Calculated properties

- silicon, substitutional Ti (Ti_Si), charge -1, spin 1/2, about D2d symmetry, nucleus: Si with 4 Si at 2.34 to 2.36 Å, 5.98 Å from the atom with the most spin, mean of 8 alike: DD-PBE0 on HSE06 geometries (remark: sensitive to the k-mesh; the isotropic part lacks core polarization) isotropic ²⁹Si hyperfine coupling a 1.67 MHz, axial ²⁹Si hyperfine coupling b (A∥ = a + 2b) -0.29 MHz